DFT results

Formula & Space group & Case & Functional & Bader charge of Ca at the site nearest the fault plane [e] & Nearest-neighbor distance of Ca on the site nearest the fault plane [Å] & Calcium Bader net charge away from the fault (bulk-like site) [e] & Shortest bond length of Ca in the bulk-like region away from the fault [Å] & Relaxation volume far from the fault [Å3] \\
\hline
Rh & Fm-3m & Ca on Rh's site at the coherent twin boundary on (111) & r²SCAN & 1.20 & 2.745 & 1.20 & 2.74 & 7.4 \\